r²SCAN+rVV10 run on amorphous SiO2 with surface trimethylsilyloxy (2.1 nm⁻²) and OH (2.1 nm⁻²) species, band of the antisymmetric Si-C stretch of CH3 bonded to Si (mixed with the rock of CH3 bonded to Si; 5 modes per cell), 1.5 nm² cell (remark: one small patch, and a learned potential made the glass; less sure, as it couples to atoms that were held) finished: band composition (share of the assigned motion) = 45 %